r2SCAN+rVV10 run on C10H17N3PbS2 (P-1) finished: hull distance = 140 meV/atom, cohesive energy per atom = 4.39 eV/atom, mass density = 2.34 g/cc, E_form (SOC) = -0.121 eV/atom